Computed values

compound & symmetry & theory & arithmetic mean of the Voigt and Reuss shear moduli [GPa] & VRH-averaged elastic modulus E [GPa] & elastic stiffness c11 [GPa] & elastic stiffness c12 [GPa] & elastic stiffness c13 [GPa] \\
\hline
PbAs$_{2}$O$_{6}$ & P$\bar{3}$1m & r2SCAN+rVV10 & 63.72 & 165.3 & 297.4 & 122.0 & 74.33 \\